Simulation summary

formula	system	functional	remark	⁶⁷Zn C_Q [MHz]
amorphous oxide of Ga and Zn in the atomic ratio 1:5	Zn atom (bonded to 4 O; 3.72 Å from the defect) at an O vacancy holding two H (charge 0; as two H on metals; the missing O was bonded to 4 Zn; nearest metals Zn at 1.6 Å, Zn at 2.1 Å, Zn at 2.1 Å, Zn at 2.7 Å and Zn at 3.5 Å)	LAK on r²SCAN geometries	such values missed their lab check; a learned potential made the glass; includes a lasting rearrangement of the glass	30.1